First-principles data

| compound | symmetry | functional | Mn-site μ_spin magnitude (incl. SOC) [Bohr magnetons] |
|---|---|---|---|
| Mn2PtI8 | C2/m | r2SCAN+U+rVV10 | 4.48 |